Calculated properties

HSE06+D3 predicts that CNBr [Pmmn] has an average volume per atom of 22.3 Å³ per atom. r2SCAN+rVV10 predicts that orthorhombic Na₂BiSb [#19] has a bulk modulus K of 20 GPa. r2SCAN+U fit to orders, mean field predicts that rhodochrosite (MnCO₃) (transition: Néel) has a mean-field T_N from exchange constants fitted to magnetic orderings of 37 K. r2SCAN meta-GGA gives CsPbBiF6 [P3m1] an E_form of -2.65 eV per atom.